Calculated properties

Q: What does harmonic transition-state theory on rev-vdW-DF2 give for the reaction TiBr4* + Si* → TiBr3* + SiBr* on Si-terminated C54-TiSi2(111) (remark: this method missed its lab check on barriers; the surface itself rearranges; the barrier may be too low, as DFT didn't follow the whole path)?
A: The log10 of the site-normalized forward rate constant in s⁻¹ at unit coverages, 200 °C is 8.9, the log10 of the site-normalized forward rate constant in s⁻¹ at unit coverages, 300 °C is 9.5 and the log10 of the site-normalized forward rate constant in s⁻¹ at unit coverages, 400 °C is 10.0.

Q: What does r2SCAN-D4//PBE0-D3(BJ) give for the gas-phase reaction OCHNCO → HCO + NCO (remark: not checked against measurements)?
A: The reaction enthalpy at 298 K is 384.0 kJ/mol.